DFT results

ωB97X-D3(BJ) predicts that gaseous RhHCpI(CO) has a permanent electric dipole moment (μ) of 5.43 D.
PBEsol + Boltzmann transport with a constant mean free path gives Pb3Y (space group Pm-3m, No. 221) (r2SCAN structure) (remark: the same calculation in r2SCAN missed its lab check) a single-band carrier concentration at 295 K from the absolute value of the mean RH of 2.36 ×10²² cm⁻³ and a Hall mobility per nanometre of carrier mean free path (T = 295 K) of 2.58 cm²/Vs.
PBE0-D3(BJ)//ωB97X-D3(BJ) gives the gas-phase dissociation SnCl3(OtBu) → SnCl2(OtBu) + Cl (remark: not checked against measurements) a bond cleavage energy at 0 K of 3.53 eV.
PBEsol on HSE06 geometries gives Au on a lattice site in Si (charge 0, spin 1/2, about C1 symmetry, nucleus: Si with 3 Si at 2.30 to 2.39 Å and 1 Au at 2.41 Å, 3.82 Å from the atom with the most spin) (remark: not the lowest state that a search found; the ground state is unsure) a Voronoi atomic spin population ρ of 0.009 electrons.
scalar-relativistic PBE0 gives a pair of neutral Y and Ag atoms in vacuum (lowest electronic state found, head-on collision, by centre-of-mass energy) (remark: not checked against measurements) a r_min at 1000 eV of 0.682 angstrom and a r_min at 3000 eV of 0.4808 angstrom.
transition-state theory on HSE06-D3(BJ)//r²SCAN+rVV10 predicts that the etch step (*O)3SiF + HF(g) → (*O)2SiF2 + *OH (HF breaking the Si-O back bond) on fluorine-covered α-cristobalite SiO2(101) at 4.9 F atoms/nm² (1.63 nm² cell) (remark: r2SCAN+rVV10 missed its lab check on barriers) has a decadic logarithm of the barrier-crossing frequency per vacant site in s⁻¹ from the gas at 1 Torr and 25 °C of -14.9, a decadic logarithm of the barrier-crossing frequency per vacant site in s⁻¹ from the gas at 1 Torr and 250 °C of -7.5, a decadic logarithm of the barrier-crossing frequency per vacant site in s⁻¹ from the gas at 1 Torr and 600 °C of -3.4 and a log10(k/s⁻¹) for barrier crossing from the adsorbed state at 25 °C of -7.5.
rev-vdW-DF2 predicts that C2H4/PtSi(011), Si-terminated, axes b < a < c (remark: this method missed its lab check on binding energies) has a harmonic Gibbs free energy of adsorption at 10 Pa and 200 °C of -0.51 eV, a harmonic Gibbs free energy of adsorption at 10 Pa and 300 °C of -0.25 eV and a harmonic Gibbs free energy of adsorption at 10 Pa and 400 °C of 0.00 eV.
rev-vdW-DF2 predicts that Cu in place of one Mo atom 0.1 Å below the Mo/Si-terminated tetragonal MoSi2(110) surface (remark: this method missed its lab check on pure metals) has a Cu_Mo defect formation energy with chemical potentials from solid Cu and solid Mo of 0.37 eV and an energy change on moving the impurity to this site from an equivalent site 4.6 Å below the surface of -2.73 eV.